DFT results

[PBEsol ΔSCF on r²SCAN+rVV10 geometries] bare RuAl(110), surface Ru atom (bonded to H, 6 Al and 4 Ru, and to Si of the adsorbate; 0.1 Å above the adsorbate-free surface's top heavy atom; one of 2 alike) beside reacted SiH3(NMe2) (split into C2H7NSi (on Al and Ru) and 2 × H (on Ru)), coverage 1.00 per nm² (remark: its lab check passed, but had no case like this; other products may be lower): Ru 3d5/2 BE shift from the substrate signal = 0.23 eV